{"compound": "AgMgSrBa", "space_group": "No. 38", "method": "r²SCAN", "Ba-5d N(E_F) per eV per Ba atom": 1.01, "Sr-4d N(E_F) per eV per Sr atom": 0.71, "Ag-4d N(E_F) per eV per Ag atom": 0.022}
{"compound": "Ru2YSb2", "space_group": "No. 139", "method": "r²SCAN", "bare intraband plasma frequency ħω_p [eV]": 3.77, "minimum unscreened plasma energy over polarizations [eV]": 3.05, "lowest plasmon frequency [eV]": 16.98, "solar absorptivity of the opaque material [%]": 50, "visible transmittance T_vis at a film thickness of 10 nm [%]": 31, "bandwidth of hyperbolic dispersion [eV]": 0.00}